Computed values

In<sub>2</sub>Co<sub>2</sub>Pd<sub>3</sub> in C2/m, monoclinic, under biaxial strain of +3% in the (100) plane by DFT-PBEsol -> theoretical energy gap 0.00 eV
SnHg3S4 in P-43m, +2% biaxial strain in the (001) plane by CAM-B3LYP+SOC -> theoretical energy gap 3.31 eV
Mn<sub>6</sub>LuSe<sub>8</sub> in Fm-3m, cubic, +1% [111] uniaxial strain by DFT-HSE06 (remark: not the ground state) -> theoretical energy gap 0.00 eV
PbSiC<sub>2</sub> in R3m, rhombohedral, at the lattice parameters of GeSiC<sub>2</sub> by r2SCAN+rVV10 -> theoretical energy gap 0.00 eV
V2Mn3CoSn2 in R3m by DFT-PBEsol -> theoretical energy gap 0.00 eV
PbLaAlS4 in P21/m, on the lattice of BaLaAlS4 by DFT-HSE06 -> theoretical energy gap 3.13 eV
SnTi<sub>2</sub>SSe<sub>5</sub> in P3m1, trigonal by r2SCAN+D3(BJ) (remark: doubtful: the gap is so narrow that the bands may be crossed or inverted) -> theoretical energy gap 0.04 eV
TeI<sub>4</sub> in I4<sub>1</sub>/amd, tetragonal, under biaxial strain of +2.4% in the (001) plane by r2SCAN+D3(BJ) -> theoretical energy gap 1.88 eV